DFT results

FeTaO4 [P-421m] was studied in r²SCAN+U, where its E_f equals -2.58 eV/atom.